Within SevenNet-0 (machine-learned potential), TiHf<sub>2</sub>NbO<sub>8</sub> (Pmmm) is found to have a modulus of rigidity (Hill average) of 77.22 GPa, a Young's modulus (Voigt–Reuss–Hill average) of 205.9 GPa, a polycrystalline Poisson's ratio ν (Hill average) of 0.333, an isotropic aggregate V<sub>P</sub> of 6.570 km s⁻¹, a polycrystalline shear wave velocity of 3.287 km s⁻¹ and a Debye temperature (elastic) of 478.0 K.
cuprous chloride (P6<sub>3</sub>mc) (on the lattice of CuBr) was studied in GFN1-xTB (tight binding), where its modulus of rigidity (Hill average) equals 16.58 GPa, its Young's modulus (Voigt–Reuss–Hill average) equals 41.44 GPa, its elastic stiffness c11 equals 51.26 GPa, its elastic stiffness c12 equals 17.65 GPa and its elastic stiffness c13 equals 13.39 GPa. When unstrained CuCl (F-43m) is measured, the shear modulus is 8.9 GPa and the Young's modulus is 24.8 GPa.
Within PET-OMat-S (machine-learned potential), Hg5S3Te2 (R3m) is found to have a modulus of rigidity (Hill average) of 13.75 GPa, a Young's modulus (Voigt–Reuss–Hill average) of 37.01 GPa, an elastic stiffness c11 of 57.56 GPa, an elastic stiffness c12 of 32.25 GPa, an elastic stiffness c13 of 27.41 GPa and an elastic stiffness c33 of 71.68 GPa.
Within PET-OMat-S (machine-learned potential), ordered Sn<sub>0.3</sub>Ge<sub>0.4</sub>Si<sub>0.3</sub> (R3m) is found to have a modulus of rigidity (Hill average) of 35.03 GPa, a Young's modulus (Voigt–Reuss–Hill average) of 86.30 GPa, an elastic stiffness c11 of 104.0 GPa, an elastic stiffness c12 of 30.11 GPa, an elastic stiffness c13 of 25.17 GPa and an elastic stiffness c33 of 114.1 GPa.
Within MACE-MPA-0 (machine-learned potential), ordered TiTa<sub>0.5</sub>Nb<sub>0.5</sub>O<sub>4</sub> (Pnc2) is found to have a modulus of rigidity (Hill average) of 74.38 GPa, a Young's modulus (Voigt–Reuss–Hill average) of 199.2 GPa, a polycrystalline Poisson's ratio ν (Hill average) of 0.339, an isotropic aggregate V<sub>P</sub> of 7.102 km s⁻¹, a polycrystalline shear wave velocity of 3.501 km s⁻¹ and a Debye temperature (elastic) of 520.8 K.
BaGeSi (R3m) was studied in PET-OMAD-S (machine-learned potential), where its modulus of rigidity (Hill average) equals 29.70 GPa, its Young's modulus (Voigt–Reuss–Hill average) equals 73.24 GPa, its elastic stiffness c11 equals 79.15 GPa, its elastic stiffness c12 equals 24.62 GPa, its elastic stiffness c13 equals 23.73 GPa and its elastic stiffness c33 equals 113.5 GPa.
ordered Cd<sub>0.2</sub>Hg<sub>0.8</sub>S (R3m) was studied in PET-MAD-S 1.6+D3(BJ) (machine-learned potential), where its modulus of rigidity (Hill average) equals 11.22 GPa, its Young's modulus (Voigt–Reuss–Hill average) equals 31.63 GPa, its elastic stiffness c11 equals 78.43 GPa, its elastic stiffness c12 equals 50.56 GPa, its elastic stiffness c13 equals 45.36 GPa and its elastic stiffness c33 equals 82.24 GPa.
As<sub>3</sub>N<sub>5</sub> (Imm2) was studied in PET-OMat-S (machine-learned potential), where its modulus of rigidity (Hill average) equals 66.62 GPa, its Young's modulus (Voigt–Reuss–Hill average) equals 157.1 GPa, its polycrystalline Poisson's ratio ν (Hill average) equals 0.179, its isotropic aggregate V<sub>P</sub> equals 5.735 km s⁻¹, its polycrystalline shear wave velocity equals 3.586 km s⁻¹ and its Debye temperature (elastic) equals 516.4 K.
Within MACE-MPA-0 (machine-learned potential), H<sub>2</sub>FeSeO<sub>5</sub> (C2/c) is found to have a modulus of rigidity (Hill average) of 18.79 GPa, a Young's modulus (Voigt–Reuss–Hill average) of 49.43 GPa, a polycrystalline Poisson's ratio ν (Hill average) of 0.315, an isotropic aggregate V<sub>P</sub> of 4.515 km s⁻¹, a polycrystalline shear wave velocity of 2.345 km s⁻¹ and a Debye temperature (elastic) of 344.1 K.
Within PET-OMat-S (machine-learned potential), ordered Ge<sub>0.9</sub>Sn<sub>0.1</sub> (Imm2) is found to have a modulus of rigidity (Hill average) of 37.11 GPa and a Young's modulus (Voigt–Reuss–Hill average) of 90.14 GPa.
Within LDA, Cd2STe (R3m) is found to have a modulus of rigidity (Hill average) of 15.89 GPa, a Young's modulus (Voigt–Reuss–Hill average) of 43.26 GPa, an elastic stiffness c11 of 78.12 GPa, an elastic stiffness c12 of 40.15 GPa, an elastic stiffness c13 of 36.78 GPa and an elastic stiffness c33 of 85.45 GPa.
GeSi<sub>6</sub>C<sub>7</sub> (R3m) was studied in PET-OMAD-S (machine-learned potential), where its modulus of rigidity (Hill average) equals 169.5 GPa, its Young's modulus (Voigt–Reuss–Hill average) equals 399.9 GPa, its elastic stiffness c11 equals 456.1 GPa, its elastic stiffness c12 equals 109.0 GPa, its elastic stiffness c13 equals 58.93 GPa and its elastic stiffness c33 equals 506.3 GPa.